First-principles data

Compound  Space group  Case  Theory  Remark  Result
LiCuGa<sub>2</sub>Se<sub>4</sub>  I-42m  uniaxial [100] strain of +0.5%  BEEF-vdW  -  calculated band gap 0.44 eV
Al3BP3Sb  Amm2  -  PBEsol  -  lowest optical phonon at the zone centre (negative if imaginary) 81.33 cm⁻¹
Ti3Sn  Pm-3m  +0.8% biaxial strain in the (001) plane  r2SCAN+SOC  -  density of states within about 0.2 eV of the Fermi level 1.265 states/eV per atom; mean Fermi velocity 2.094 10⁵ m/s; energy relative to the unstrained cell 0.564 meV/atom; mean in-plane stress, positive in tension 0.581 GPa
WCu<sub>5</sub>  R32  -  LDA  -  net magnetic moment 0.00 μB/atom
TaSi2  Cmcm  on the lattice of HfSi2  CHGNet 0.3.0 (machine-learned potential)  without LO-TO splitting  highest zone-center phonon frequency 379 cm-1
HfVTi<sub>2</sub>N<sub>4</sub>  Pmmm  -  r²SCAN  -  density of states within about 0.2 eV of the Fermi level 0.460 states/eV per atom
Au<sub>3</sub>Hg<sub>2</sub>  I4/mmm  -  r²SCAN  -  lowest optical phonon at the zone centre (negative if imaginary) 12.60 cm⁻¹
Pb2C  I-4m2  -  MACE-MPA-0 (machine-learned potential)  doubtful: the cell is unstable against strain in DFT  elastic constant C44 1.62 GPa; Poisson's ratio (Hill average) 0.414
MgGa2SnO6  R3  -  EV93  -  hole mass (harmonic mean over directions) 1.768 m_e
CO<sub>2</sub>  R-3m  -  HSE06+D3  doubtful: two programs disagree under rVV10  lattice constant a 5.411 Å; lattice constant c 5.479 Å
Ge<sub>2</sub>C  I-4m2  -  rSCAN  -  volume 15.1 Å³/atom
kesterite ZnAg$_2$GeS$_4$  I$\bar{4}$  keeping the Ag$_2$ZnSiS$_4$ lattice  PET-MAD-S 1.6 (machine-learned potential)  -  lowest optical phonon at the zone centre (negative if imaginary) 22.02 cm⁻¹